{"compound": "4-atom antimony nucleus on the clean distorted cubic TaN(100) surface", "system": "energetically preferred 3D or upright adsorption geometry", "method": "PBEsol", "remark": "a soft, vacancy-free slab, unlike the real crystal", "shortest intracluster Sb–Sb distance [Å]": 2.85, "shortest distance to a surface N atom [Å]": 2.70, "cluster net charge from Bader analysis [e]": -0.76, "Hirshfeld-partitioned net spin moment on the supported cluster [Bohr magnetons]": 0.0, "cluster adhesion energy referenced to the unrelaxed gas-phase cluster in its supported shape (positive means bound) [eV]": 5.80}
{"compound": "polar orthorhombic (Pca21) ZrO₂", "system": "film orientation (101), biaxial strain -3%, domain state: single, tensor axes: 1 = long axis, 3 = P direction from the fluorite reference", "method": "PBEsol", "remark": "not checked against measurements", "C44 [GPa]": 89, "C55 [GPa]": 94, "C66 [GPa]": 137}
{"compound": "clean Cu(111)", "system": "reaction Ta(NMe2)5 → C10H29N5Ta* + H* (by C-H scission; Ta(NMe2)5 = pentakis(dimethylamido)tantalum) at a full inhibitor layer of butanethiol (bound by BuSH → C4H9S* + ½ H2; 6.1 per nm²), surface cell area 1.48 nm², p = 10 Pa", "method": "transition-state theory on optB88-vdW//r²SCAN+rVV10", "remark": "not checked against measurements; a surface atom is drawn up, over an unknown barrier; from a constrained structure, not a true saddle; the final products' energy is unknown; with estimated vibrations", "log10 of the net rate per site in s⁻¹ at 150 °C, ignoring competing reactions": -50.0, "log10 of the net rate per site in s⁻¹ at 250 °C, ignoring competing reactions": -40.8, "log10 of the net rate per site in s⁻¹ at 350 °C, ignoring competing reactions": -34.5}
{"compound": "OH overlayer on Pt(111)", "system": "1.29 nm² surface supercell", "method": "r²SCAN+rVV10//rev-vdW-DF2", "E_form per adsorbate (mean, 17.1 nm⁻², reference states H₂O(g), H₂(g)) [eV]": 0.67}
{"compound": "W at the (202̄1)[12̄10] symmetric tilt grain boundary of hcp Ru", "system": "areal solute density 1/0.72 nm⁻²", "method": "PBEsol", "remark": "only its sign in r2SCAN was checked against measurements", "ΔW_sep per solute atom (Rice-Wang), solute at the most stable site of either fracture surface, negative for embrittlement [eV]": -0.15}
{"compound": "AlN(10-10), with one NH2 on each top Al and one H on each top N", "system": "O atom (in C4H10AlO; bonded to C and Al; accepting 2 H bonds from N) of the adsorbed product of the step N-H* + AlMe2(OiPr) → N-AlMe(OiPr)* + CH4, coverage 1.08 per nm²", "method": "r²SCAN on r²SCAN+rVV10 geometries", "remark": "the product may have lower forms", "ground-state QTAIM charge of O [e]": -1.38, "Bader charge of O with the core hole (hole charge included) [e]": -0.79, "adsorbate's uptake of Bader electrons in response to core ionisation (overstates the charge transfer)": 0.15}
{"compound": "β-Si3N4(0001) with 6.0 NH2 and 6.0 NH per nm²", "system": "surface Si atom (bonded to 4 N; 2.9 Å below the surface's top heavy atom; one of 9 alike)", "method": "r²SCAN on r²SCAN+rVV10 geometries", "ground-state QTAIM charge of Si [e]": 3.09, "Bader charge of Si with the core hole (hole charge included) [e]": 3.09}
{"compound": "gaseous SnH3(OSiMe3)", "method": "PBE0-D3(BJ)", "Sn-H bond length (central atom to ligand) [Å]": 1.710, "Sn-O bond length (central atom to ligand) [Å]": 1.957, "q_IAO of the central Sn [e]": 0.95, "Bader partial charge on the Sn centre [e]": 1.70}
{"compound": "reaction cyclo[CCHCHCHCHCH]* → cyclo[CCCHCHCHCH]* + H* on Mo/Si-terminated tetragonal MoSi2(110)", "method": "harmonic transition-state theory on rev-vdW-DF2", "remark": "this method missed its lab check on barriers", "200 °C forward rate constant, log10(k/s⁻¹)": 10.5, "300 °C forward rate constant, log10(k/s⁻¹)": 11.0, "400 °C forward rate constant, log10(k/s⁻¹)": 11.4, "log10(k_rev/s⁻¹) at 300 °C, per site at unit coverages": 7.9}
{"compound": "amorphous In-Zn oxide (In:Zn = 1:3)", "system": "O atom (bonded to 1 In and 3 Zn; to 4 Zn without the defect; 2.57 Å from the defect) at an O vacancy (charge +2; the missing O was bonded to 1 In and 3 Zn; nearest metals Zn at 1.7 Å, In at 2.0 Å, Zn at 2.6 Å, Zn at 3.1 Å and Zn at 3.2 Å)", "method": "HSE06 on r²SCAN geometries", "remark": "such values missed their lab check; a learned potential made the glass; the sign means little, as η is near 1", "¹⁷O NMR quadrupolar coupling parameter C_Q [MHz]": 2.69}
{"compound": "a-HfO₂ with a surface OH coverage of 6.7 per nm²", "system": "reaction HfCl4 → HfCl3* + Cl* at a full inhibitor layer of (dimethylamino)trimethylsilane (bound by SiMe3(NMe2) + H* → SiC3H9* + C2H7N; 2.5 per nm²), 1.19 nm² surface unit cell", "method": "HSE06-D3(BJ)//r²SCAN+rVV10", "remark": "not checked against measurements; one patch of a glass that a learned potential made", "ΔE, separated reactants → adsorbed products [eV]": -1.73}
{"compound": "second transition state in the aqueous cleavage of the Si-N bond of SiH2(NH2)-NHSiH3 (a cluster model of hydrogen-rich nitride or polysilazane) by H3PO4", "system": "3 further explicit waters, etchant at 1 mol/L, associative path; at this point: 2 H transfers", "method": "B3LYP-D4/C-PCM", "Si-N bond distance (bond to the leaving group) [Å]": 1.804, "magnitude of the imaginary vibrational frequency [1/cm]": 881}
{"compound": "tetragonal AlRe₂", "space_group": "I4/mmm", "system": "V_ReV_Al", "method": "RPBE + transition-state theory with r²SCAN vibrations", "remark": "the same calculation in r2SCAN missed its lab check on diffusion in compounds; a lower path may exist", "log₁₀(Dd / cm² s⁻¹) of the defect itself at 300 °C, perpendicular to the c axis": -19.8}
{"compound": "amorphous Al2O3 with 7.2 OH per nm²", "system": "reaction MoCl5 → MoCl4* + Cl* at a full inhibitor layer of dichlorodimethylsilane (bound by SiMe2Cl2 + H* → SiC2H6Cl* + HCl; 3.6 per nm²), less one molecule per cell,, 1.11 nm² cell", "method": "r²SCAN+rVV10", "remark": "not checked against measurements; in the adsorbed product the ligand only bridges to the surface; one patch of a glass that a learned potential made; the slab has a lower form", "ΔE, separated reactants → adsorbed products [eV]": -0.10}
{"compound": "O interstitial in an Pt(111)/amorphous Al₂O₃/Pt(111) stack", "system": "3.9 Å deep in the electrode from interface 1, areal density 9.9×10¹³ cm⁻²", "method": "LAK", "remark": "one site in one model; run without spin", "net Bader charge of the O atom [e]": -0.86}
{"compound": "tetragonal PdHf₂", "space_group": "I4/mmm", "system": "after r2SCAN structural relaxation", "method": "r²SCAN with spin–orbit coupling", "ρ₀λ product along a (constant mean free path approximation) [×10⁻¹⁶ Ω m²]": 12.1, "ρλ along the c axis at constant λ [×10⁻¹⁶ Ω m²]": 12.7, "ρ0λ from the directionally averaged conductivity in the constant-mean-free-path approximation [×10⁻¹⁶ Ω m²]": 12.3}
{"compound": "(3 1 0) APB (R = 1/2[1 1̄ 1]) in CsCl-type ScAl", "method": "r²SCAN", "remark": "not checked against measurements", "antiphase boundary energy γ_APB [J m⁻²]": 0.708}
{"compound": "gas-phase reaction [GeCl2]2 → 2 GeCl2", "method": "r²SCAN-D4//PBE0-D3(BJ)", "remark": "not checked against measurements", "heat of dissociation at 298 K [kJ mol⁻¹]": 76.2}
{"compound": "native-oxide model for ruthenium consisting of a disordered RuO₂ layer on Ru(0001) with 3.8 OH per square nanometre", "system": "reaction Ru(tmm)(CO)3 → C7H5O3Ru* + H* (by C-H scission; Ru(tmm)(CO)3 = tricarbonyl(trimethylenemethane)ruthenium), 1.57 nm² surface unit cell", "method": "rev-vdW-DF2//r²SCAN+rVV10", "remark": "r2SCAN+rVV10 missed its lab check on barriers; includes a change of the surface's moments; its electronic state is in doubt; one patch of a glass that a learned potential made; the adsorbed molecule has a nearly broken bond", "energy barrier with respect to the adsorbed state [eV]": 1.18}
{"compound": "4H-carborundum", "system": "point defect Hᵢ, 4H host, orientation-averaged, defect in the -1 charge state, scattering by free electrons and holes omitted", "method": "HSE06 (partly with r²SCAN force constants) + T-matrix and Boltzmann transport", "remark": "the same calculation in r2SCAN missed its lab check on dopants that give free carriers; the defect's scattering is probably a little low", "defect concentration giving ΔκL/κL,0 = −10% at 300 K [cm^-3]": 1e+19, "defect concentration giving ΔκL/κL,0 = −50% at 300 K [cm^-3]": 2.1e+20}
{"compound": "adsorbed AlCp(N(CH₃)₂)2 on the Al–Rh-terminated (110) surface of RhAl", "method": "detailed balance with unit sticking on optB88-vdW//rev-vdW-DF2", "remark": "the same calculation in rev-vdW-DF2 missed its lab check on binding energies; some starts fell apart, so it may be short-lived", "log10(k_des/s⁻¹) at 200 °C": -6.2, "log10(k_des/s⁻¹) at 300 °C": -1.3, "log10(k_des/s⁻¹) at 400 °C": 2.1}
{"compound": "Gd- and F-doped o-ZrO₂ (Pca2₁), Gd on 12.5% of cation sites and F on 6.25% of anion sites", "system": "0 GPa, Zr₂₈Gd₄O₆₀F₄ quasirandom supercell, single configuration, single domain, 1-axis on the long axis, 3-axis on the polarization vector as defined from cubic fluorite", "method": "r²SCAN", "remark": "not checked against measurements", "33 component of the piezoelectric strain tensor d [pm/V]": -1.8, "31 component of the piezoelectric strain tensor d [pm/V]": -3.4, "32 component of the piezoelectric strain tensor d [pm/V]": -2.2, "15 component of the piezoelectric strain tensor d [pm/V]": -3.2, "24 component of the piezoelectric strain tensor d [pm/V]": 8.6, "effective thin-film piezoelectric constant d33,f, clamped in plane, along c [pm/V]": -3.55}
{"compound": "otherwise H-passivated Si(001)-(2×1) surface", "system": "band of the bend of GeH bonded to Ge and Si (the lower in wavenumber of 2 such; one mode per cell) at the reacting site after the step GeH3* → GeH* + H2(g) (at the two atoms of one dimer (Ge-GeH3 and Ge-H)), 2.4 nm² supercell", "method": "rev-vdW-DF2", "remark": "the product may have lower forms", "vibrational frequency in the harmonic approximation [1/cm]": 454}
{"compound": "dissociation of adsorbed SiBr₃CH₃ into adsorbed SiBr₂CH₃ and adsorbed Br on the Si-terminated (021) surface of C49-TiSi₂ (indexed with a < c < b)", "method": "harmonic transition-state theory on RPBE//rev-vdW-DF2", "remark": "the reactant is unbound in this method, so this means little", "200 °C forward rate constant, log10(k/s⁻¹)": 3.6, "300 °C forward rate constant, log10(k/s⁻¹)": 5.1, "400 °C forward rate constant, log10(k/s⁻¹)": 6.2}